Computed values

crystal; space group; functional; result
Y3GaS6; Cmc21; r2SCAN; "upper-bound estimate of the polarization reversal barrier E_b 272 meV per atom; upper limit on the depth of the polar energy well 272 meV per atom; upper bound on the ideal switching field 208 MV/cm; energy difference ΔE (non-polar reference minus polar structure) 272 meV per atom"
SrAl2O4; Ama2; r2SCAN; "upper-bound estimate of the polarization reversal barrier E_b 584 meV per atom; upper bound on the ideal switching field 230 MV/cm; energy difference ΔE (non-polar reference minus polar structure) 584 meV per atom"
K7(P6O18)(NO3)·H2O; P1; r2SCAN; "upper-bound estimate of the polarization reversal barrier E_b 249 meV per atom; upper limit on the depth of the polar energy well 118 meV per atom; upper bound on the ideal switching field 503 MV/cm; energy difference ΔE (non-polar reference minus polar structure) 118 meV per atom"
AlSiCN; P3m1; r2SCAN; "upper-bound estimate of the polarization reversal barrier E_b 309 meV per atom; upper bound on the ideal switching field 50.6 MV/cm; energy difference ΔE (non-polar reference minus polar structure) 309 meV per atom"
Na6MnS4; P63mc; r2SCAN; "upper-bound estimate of the polarization reversal barrier E_b 66.7 meV per atom; upper limit on the depth of the polar energy well 66.7 meV per atom; energy difference ΔE (non-polar reference minus polar structure) 66.7 meV per atom"